DFT results

r2SCAN meta-GGA predicts that CaIrB (space group P-6m2) has a reflectance at a wavelength of 450 nm of 53 %, a reflectance at a wavelength of 550 nm of 40 %, a reflectance at a wavelength of 633 nm of 30 % and a reflectance at a wavelength of 650 nm of 28 %.
r2SCAN+U predicts that CoPd2F9 (space group C2) has a m$_e$* (DOS) of 1.7 m_e, a N$_C$ (300 K) of 5.4e+19 per cm³, an energy of the next same-spin conduction band above the lowest conduction band of 0.28 eV, an E$_{CBM}$(opposite spin) − E$_{CBM}$ of 0.32 eV, a hole mass of 2.5 m_e and a valence band DOS mass of 1.5 m_e.
r2SCAN+U gives UTlCsCl$_6$ (space group P-31c) an energy above the convex hull of 42 meV atom⁻¹ and a volumetric mass density of 3.98 g cm⁻³.
r2SCAN meta-GGA gives Ga$_4$Pt$_6$La (space group P-6m2) a modulus of rigidity of 45.2 GPa, a Young modulus of 125 GPa, a Poisson's ratio of 0.38, a volumetric mass density of 14.3 g cm⁻³, an incompressibility K of 175 GPa and a universal elastic anisotropy index of 0.01.
r2SCAN+rVV10 predicts that Cs2PbCl6 (space group Fm-3m) has a Pb–Cl nearest-neighbor distance of 2.54 Å and a Cs–Cl nearest-neighbor distance of 3.66 Å.
r2SCAN meta-GGA predicts that MnGd$_6$Si$_2$S$_{14}$ (space group P3) has an energy above the convex hull of 0.0 meV atom⁻¹, an atomization energy per atom of 5.26 eV atom⁻¹ and a volumetric mass density of 5.11 g cm⁻³.
r2SCAN meta-GGA gives AuNi$_6$Sc$_{12}$ (space group Im-3) a number of electrons outside the atoms per formula unit of 0.99.
r2SCAN+rVV10 shifted to the HSE06 gap gives CeSeBr (space group P2$_1$/c) a long-wavelength limit of the optical refractive index n$_∞$ of 2.11, a high-frequency dielectric constant ε$_∞$ of 4.46, an index of refraction at 589 nm of 2.18, a long-wavelength Δn of 0.096, a Δn at 589 nm of 0.115 and an Abbe number V$_d$ of 21.
r2SCAN meta-GGA gives MoW$_4$Nb (space group C2/m) an elastic stiffness C11 of 451 GPa, an elastic stiffness C12 of 218 GPa, an elastic stiffness C13 of 191 GPa, an elastic stiffness C22 of 459 GPa, an elastic stiffness C23 of 182 GPa and an elastic stiffness C33 of 487 GPa.
r2SCAN meta-GGA gives Ga$_3$Ir (space group Cmcm) a volume-normalized absorption cross section of a small nanosphere in water (400–700 nm) of 12 μm²/μm³ and a volume-normalized absorption cross section of a small nanosphere in water (700–1350 nm) of 4.8 μm²/μm³.
r2SCAN+U gives FeBiCa$_2$O$_6$ (space group C2/m) an elastic stiffness C44 of 70.1 GPa, an elastic stiffness C55 of 77.6 GPa, an elastic stiffness C66 of 45.0 GPa, an elastic stiffness C15 of -6.3 GPa, an elastic stiffness C25 of -8.7 GPa and an elastic stiffness C35 of -22.4 GPa.
r2SCAN+U predicts that bismuth ferrite (BiFeO$_3$) (space group R-3) has an electron occupation of the 2p subshell per oxygen atom of 5.1 and an occupied O 2p band center relative to the valence band maximum of -2.69 eV.
HSE06 hybrid DFT gives BiCuS2 (space group R-3m) a calculated band gap E$_g$ of 1.64 eV. In the lab, BiCuS2 (Pnma) shows a band gap of 1.65 eV (approximate value).
r2SCAN meta-GGA predicts that ScNi2Ga3 (space group P6/mmm) has a mean imaginary dielectric constant ε₂ due to interband transitions at wavelengths of 800 to 2500 nm of 26.
r2SCAN meta-GGA gives IrCo$_5$ (space group C2/m) an elastic stiffness C46 of -3.6 GPa.
r2SCAN+rVV10 gives CsP$_7$ (space group Pbcm) a calculated lowest direct bandgap of 1.40 eV.